Simulation summary

GLLB-SC predicts that Al3NAs2 (I-4m2) (+3% biaxial strain in the (001) plane) has a calculated lowest direct bandgap of 1.751 eV.

PBEsol gives Ga7P3As2Sb2 (R3m) (shear strain of +1.2% between the [11-20] and [0001] directions) a frequency of the lowest Γ-point optical mode (negative values denote imaginary frequencies) of 31.36 cm-1.

HSE12 gives Sn2Ag2Ni (P-6m2) a N(E) within ~0.2 eV of E_F of 0.252 states/eV per atom.

r2SCAN predicts that CuAu-ordered Ga0.5Al0.5N (P-4m2) (shear strain of +2.25% between the [100] and [001] directions) (remark: without LO-TO splitting) has a highest Γ-point phonon frequency of 712 cm-1.